Q: What does r2SCAN, with faces that PET-OMat relaxed and DFT didn't give for Zr₂Tl₂B (#164) (face: (0 0 1))?
A: The energy of formation for a particle size of 5 nm, from surface slabs optimised solely by an ML potential is -0.221 eV/atom.